Simulation summary

As measured, unstrained CdS (P63mc) has a hole mass of 0.8 m_e (300 K). PBEsol gives CdS in R3m (+3% uniaxial strain along [1-100], other dimensions held) a harmonic average of the effective mass of holes over crystal directions of 0.311 m0, a strain energy per atom of 5.171 meV per atom and an axial stress under uniaxial loading (tensile positive) of 2.519 GPa. PBEsol predicts that GaBr₂I in P6₃/mmc (remark: doubtful: it relaxed to a cell whose proportions differ from the given one's by over 8%) has a harmonic average of the effective mass of holes over crystal directions of 1.022 m0, an elastic stiffness constant C11 of 10.38 GPa, an elastic stiffness constant C12 of 7.93 GPa, an elastic stiffness constant C13 of 19.72 GPa and an elastic stiffness constant C33 of 54.49 GPa. HISS predicts that Li3PSe4 in Pmn21 (-1.6% biaxial strain in the (010) plane) (remark: doubtful) has a harmonic average of the effective mass of holes over crystal directions of 1.183 m0. SCAN gives Ge₂SeTe in Pmn2₁ a harmonic average of the effective mass of holes over crystal directions of 0.209 m0. r²SCAN gives Sr4Ti3O10 in I4/mmm (at 3 GPa) a harmonic average of the effective mass of holes over crystal directions of 1.472 m0. r²SCAN+rVV10 gives CaNbVO₆ in Cm (remark: doubtful) a harmonic average of the effective mass of holes over crystal directions of 4.072 m0. r²SCAN+rVV10 predicts that RbKSrCr₂O₈ in R3m ((0001)-plane biaxial strain: +4.5%, cell clamped out of plane) (remark: doubtful) has a harmonic average of the effective mass of holes over crystal directions of 3.332 m0. mBJ+SOC gives PbAt₂ in P6₃mc a harmonic average of the effective mass of holes over crystal directions of 0.289 m0. r²SCAN gives TeSe₃O in P1 (under uniaxial strain of +4.5% in the [010] direction, other dimensions fixed) (remark: doubtful: the cells may differ in a second way, such as a distortion that only some of them made, so their differences needn't come from the stated change) a harmonic average of the effective mass of holes over crystal directions of 1.258 m0 and an axial stress under uniaxial loading (tensile positive) of 0.683 GPa. PBEsol predicts that Ca8Sn3GeP8 in P1 has a harmonic average of the effective mass of holes over crystal directions of 0.781 m0. r²SCAN+D3(BJ) predicts that C₁₇H₂₂O₅S in P1 (3 GPa) (remark: doubtful) has a harmonic average of the effective mass of holes over crystal directions of 3.522 m0. mBJ gives KAg3CdC6N6 in P312 (+1% biaxial strain in the (0001) plane) a harmonic average of the effective mass of holes over crystal directions of 1.353 m0. In the lab, SnSe (Pnma) shows a hole mass of 0.15 m_e (orthorhombic, density-of-states). r²SCAN+rVV10 predicts that alpha-SnSe in Pnma has a harmonic average of the effective mass of holes over crystal directions of 0.316 m0 and a median photon energy hν for optical transitions of 3.133 eV. mBJ predicts that ScHfNO₂ in I2₁2₁2₁ has a harmonic average of the effective mass of holes over crystal directions of 1.091 m0. TASK gives HfGeN₂O in Cc (ε_biax = -0.5% in the (001) plane) (remark: doubtful) a harmonic average of the effective mass of holes over crystal directions of 2.952 m0. r²SCAN+SOC gives C₈H₈Br₄ in P2₁/c (1 GPa) a harmonic average of the effective mass of holes over crystal directions of 1.376 m0. MS2 gives Cu2ZnSiS2Se2 in Fmm2 (at 8 GPa) a harmonic average of the effective mass of holes over crystal directions of 0.482 m0. mBJ gives SiGe₄ in R-3m a harmonic average of the effective mass of holes over crystal directions of 0.130 m0. MGGAC gives AuInS₂ in P4₂/m (ε_biax = +0.5% in the (001) plane) (remark: doubtful) a harmonic average of the effective mass of holes over crystal directions of 1.579 m0. WC gives HfZrGe₂O₈ in P-42m (remark: doubtful) a harmonic average of the effective mass of holes over crystal directions of 1.550 m0. r²SCAN gives Mg₄ZnCdO₆ in C2 (+2% [010] uniaxial strain) a harmonic average of the effective mass of holes over crystal directions of 0.962 m0, a strain energy per atom of 3.009 meV per atom and an axial stress under uniaxial loading (tensile positive) of 4.883 GPa. LDA predicts that Be2Zn3SSe4 in I-4m2 has a harmonic average of the effective mass of holes over crystal directions of 0.330 m0. TASK gives CsBrCl₂ (cesium dichlorobromide) in P6₃/mmc (ε_biax = +2% in the (0001) plane) (remark: doubtful) a harmonic average of the effective mass of holes over crystal directions of 2.866 m0. rVV10 predicts that C₁₀H₁₂N₂Se₄ in P-1 (remark: doubtful) has a harmonic average of the effective mass of holes over crystal directions of 2.255 m0.